Simulation summary

Q: What does VASP (PBE, k-mesh) give for OV⁰ in 3C-SiC at (+2, +2, +2)% strain?
A: The ZPL is 0.9243 eV, the Huang-Rhys coupling constant S is 0.964 and the Stark-effect dipole Δp_z is -1.34 D.